Calculated properties

formula & space group & system & functional & valence band maximum below the vacuum level [eV] \\
\hline
BaSiSr & Pnma & (100) face, 16.8 Å thick film & BLYP & 1.64 \\
tetragonal TlS & I4/mcm & (100) surface, 3.8 Å film & r2SCAN+rVV10 & 5.72 \\